formula & symmetry & system & functional & C$_{Q}$(¹⁷O) [MHz] & N↑ − N↓ in the atom's Voronoi cell [electrons] \\
\hline
HfZrO4 & Pc & Ti on Hf's site next to interstitial H, polar orthorhombic phase, Hf and Zr in alternate (001) planes, charge -2, spin 1/2, about C1 symmetry, nucleus: O with 1 Ti at 2.13 Å, 2 Zr at 2.14 to 2.25 Å and 1 Hf at 2.23 Å, 2.13 Å from the atom with the most spin & r2SCAN on HSE06 geometries & -0.76 & 0.015 \\